Computed values

crystal & method & remark & reaction energy (each species adsorbed separately) [eV] \\
\hline
the reaction SiH3Br* → SiH3* + Br* on Mo(110) & r²SCAN+rVV10//rev-vdW-DF2 & not checked against measurements & -1.26 \\
decomposition step of surface-bound cyclic C(CHCH)CHCHCHCHCH to cyclic C(CHC)CHCHCHCHCH plus adsorbed H on Ru(10-11) & optB88-vdW//rev-vdW-DF2 & not checked against measurements & -0.27 \\